DFT results

The initial uptake of tricarbonyl(trimethylenemethane)ruthenium with no inhibitor on bare Ru(0001) versus β-Si3N4(0001) with 6.0 OH and 6.0 NH per nm² (precursor at 10 Pa) was studied in transition-state theory on r2SCAN+rVV10 (no better than guessing on published processes) (remark: this method missed its lab check on sticking probabilities; first steps on ideal surfaces, not a film's selectivity; the limits are for a further step that takes 1 s or no time; the slab has a lower form; this approach missed its lab check on selectivity; uptake on Ru(0001) may be too high; uptake on hydroxylated Si3N4 may be too low), where its lower limit of the base-10 logarithm of the rate of uptake on Ru(0001) relative to that on hydroxylated Si3N4 at 350 °C equals 11.5 and its upper end of the estimated range of log10 of the Ru(0001) versus hydroxylated Si3N4 uptake-rate ratio at 350 °C equals 13.9.